DFT results

Sc2CuS2Te2O14 (space group P-1) by DFT (r2SCAN) → mean atomic volume 13 A^3/atom
laurionite-type BaHOI, yttrium substitutional on barium, site fraction 1/8 by hybrid DFT (HSE06) (remark: doubtful: it includes the strain energy of another functional's geometry) → substitution energy E_sub 1.7 eV
Cu2Ni9Nb (space group P4/mmm), molybdenum substitutional on niobium, site fraction 1/4 by DFT (r2SCAN) → density of electronic states g(E) within roughly 0.4 eV on either side of the Fermi level 0.927 states/eV per atom, DOS spin polarization near E_F -50.03 %, net μ_spin per cell 12.82 μB, maximum local spin moment 0.694 μB
Ta3Si (space group I-4) by TASK → calculated band gap 0.0 eV; vs lab value: Ta3Si (A15, Pm-3n): band gap = 0 eV (a metal, no gap)